At the r2SCAN+rVV10 level, the ligand transfer F* + SiCl4 → Cl* + SiFCl3, which hands Cl to a top In atom (originally bonded to 3 O and 3 F) on fluorinated bixbyite In2O3(111), with 3.4 F per nm² (1.78 nm² cell) (remark: not checked against measurements; the reagent may bind far more strongly at the surface's O) shows an adsorption energy of the reactant in the initial state, negative when bound of -0.50 eV.